According to r²SCAN+rVV10, ZnCr2Te4 [Fd-3m] has a phonon free energy at 50 K of 26 meV atom⁻¹, a phonon free energy at 100 K of 22 meV atom⁻¹, a phonon free energy at 200 K of 0.0 meV atom⁻¹, a phonon free energy at 298 K of -34 meV atom⁻¹, a phonon free energy at 600 K of -179 meV atom⁻¹ and a phonon free energy at 1000 K of -431 meV atom⁻¹.

At the r²SCAN+U level, PbFe2(AsO4)2(OH)2 [C2/m] shows a phonon free energy at 50 K of 97 meV atom⁻¹, a phonon free energy at 100 K of 95 meV atom⁻¹, a phonon free energy at 200 K of 86 meV atom⁻¹, a phonon free energy at 298 K of 70 meV atom⁻¹, a phonon free energy at 600 K of -13 meV atom⁻¹ and a phonon free energy at 1000 K of -174 meV atom⁻¹.

At the r²SCAN+rVV10 level, CdCl2O2Pb2 [C2/m, no. 12] shows a phonon free energy at 50 K of 33 meV atom⁻¹, a phonon free energy at 100 K of 28 meV atom⁻¹, a phonon free energy at 200 K of 5 meV atom⁻¹, a phonon free energy at 298 K of -28 meV atom⁻¹, a phonon free energy at 600 K of -171 meV atom⁻¹ and a phonon free energy at 1000 K of -419 meV atom⁻¹.

According to DFT-r2SCAN, H5MnRb2 [P4/mmm, no. 123] has a phonon free energy at 50 K of 106 meV atom⁻¹, a phonon free energy at 100 K of 103 meV atom⁻¹, a phonon free energy at 200 K of 90 meV atom⁻¹, a phonon free energy at 298 K of 71 meV atom⁻¹, a phonon free energy at 600 K of -14 meV atom⁻¹ and a phonon free energy at 1000 K of -175 meV atom⁻¹.

According to DFT-r2SCAN, CsN7P4 [Pnma, no. 62] has a phonon free energy at 50 K of 108 meV atom⁻¹, a phonon free energy at 100 K of 108 meV atom⁻¹, a phonon free energy at 200 K of 102 meV atom⁻¹, a phonon free energy at 298 K of 91 meV atom⁻¹, a phonon free energy at 600 K of 31 meV atom⁻¹ and a phonon free energy at 1000 K of -99 meV atom⁻¹.

At the DFT-r2SCAN level, O12SbSc6 [R-3, no. 148] shows a phonon free energy at 50 K of 65 meV atom⁻¹, a phonon free energy at 100 K of 64 meV atom⁻¹, a phonon free energy at 200 K of 57 meV atom⁻¹, a phonon free energy at 298 K of 42 meV atom⁻¹, a phonon free energy at 600 K of -41 meV atom⁻¹ and a phonon free energy at 1000 K of -206 meV atom⁻¹.

At the r²SCAN+U level, F6HfMn [R-3, no. 148] shows a phonon free energy at 50 K of 47 meV atom⁻¹, a phonon free energy at 100 K of 43 meV atom⁻¹, a phonon free energy at 200 K of 27 meV atom⁻¹, a phonon free energy at 298 K of 2 meV atom⁻¹, a phonon free energy at 600 K of -114 meV atom⁻¹ and a phonon free energy at 1000 K of -325 meV atom⁻¹.

According to DFT-r2SCAN, O6SrWZr [P-31c, no. 163] has a phonon free energy at 50 K of 65 meV atom⁻¹, a phonon free energy at 100 K of 63 meV atom⁻¹, a phonon free energy at 200 K of 52 meV atom⁻¹, a phonon free energy at 298 K of 33 meV atom⁻¹, a phonon free energy at 600 K of -60 meV atom⁻¹ and a phonon free energy at 1000 K of -239 meV atom⁻¹.

At the DFT-r2SCAN level, CuInS4Y2 [Cmcm, no. 63] shows a phonon free energy at 50 K of 31 meV atom⁻¹, a phonon free energy at 100 K of 26 meV atom⁻¹, a phonon free energy at 200 K of 5 meV atom⁻¹, a phonon free energy at 298 K of -27 meV atom⁻¹, a phonon free energy at 600 K of -166 meV atom⁻¹ and a phonon free energy at 1000 K of -410 meV atom⁻¹.

According to DFT-r2SCAN, RuZn3 [I4/mmm, no. 139] has a phonon free energy at 50 K of 30 meV atom⁻¹, a phonon free energy at 100 K of 26 meV atom⁻¹, a phonon free energy at 200 K of 8 meV atom⁻¹, a phonon free energy at 298 K of -21 meV atom⁻¹, a phonon free energy at 600 K of -155 meV atom⁻¹ and a phonon free energy at 1000 K of -391 meV atom⁻¹.

According to DFT-r2SCAN, EuPtSi [P213] has a phonon free energy at 50 K of 30 meV atom⁻¹, a phonon free energy at 100 K of 24 meV atom⁻¹, a phonon free energy at 200 K of 0.0 meV atom⁻¹, a phonon free energy at 298 K of -35 meV atom⁻¹, a phonon free energy at 600 K of -183 meV atom⁻¹ and a phonon free energy at 1000 K of -439 meV atom⁻¹.

According to DFT-r2SCAN, BaGe3Pd [I4mm, no. 107] has a phonon free energy at 50 K of 23 meV atom⁻¹, a phonon free energy at 100 K of 17 meV atom⁻¹, a phonon free energy at 200 K of -7 meV atom⁻¹, a phonon free energy at 298 K of -42 meV atom⁻¹, a phonon free energy at 600 K of -196 meV atom⁻¹ and a phonon free energy at 1000 K of -459 meV atom⁻¹.

According to DFT-r2SCAN, chalcopyrite copper aluminum sulfide has a phonon free energy at 50 K of 47 meV atom⁻¹, a phonon free energy at 100 K of 44 meV atom⁻¹, a phonon free energy at 200 K of 30 meV atom⁻¹, a phonon free energy at 298 K of 7 meV atom⁻¹, a phonon free energy at 600 K of -104 meV atom⁻¹ and a phonon free energy at 1000 K of -308 meV atom⁻¹.

At the DFT-r2SCAN level, CTAS (calcium tantalum aluminum silicate) shows a phonon free energy at 50 K of 82 meV atom⁻¹, a phonon free energy at 100 K of 81 meV atom⁻¹, a phonon free energy at 200 K of 73 meV atom⁻¹, a phonon free energy at 298 K of 59 meV atom⁻¹, a phonon free energy at 600 K of -17 meV atom⁻¹ and a phonon free energy at 1000 K of -170 meV atom⁻¹.

At the DFT-r2SCAN level, O2RbYb [R-3m, no. 166] shows a phonon free energy at 50 K of 44 meV atom⁻¹, a phonon free energy at 100 K of 41 meV atom⁻¹, a phonon free energy at 200 K of 26 meV atom⁻¹, a phonon free energy at 298 K of 1 meV atom⁻¹, a phonon free energy at 600 K of -115 meV atom⁻¹ and a phonon free energy at 1000 K of -326 meV atom⁻¹.

At the DFT-r2SCAN level, Lu2O5Zr [Cmcm, no. 63] shows a phonon free energy at 50 K of 61 meV atom⁻¹, a phonon free energy at 100 K of 60 meV atom⁻¹, a phonon free energy at 200 K of 49 meV atom⁻¹, a phonon free energy at 298 K of 31 meV atom⁻¹, a phonon free energy at 600 K of -61 meV atom⁻¹ and a phonon free energy at 1000 K of -240 meV atom⁻¹.